Calculated properties

crystal	space group	functional	N(E) within ~0.2 eV of E_F [states/eV per atom]
WMoO5	Amm2	r²SCAN	0.298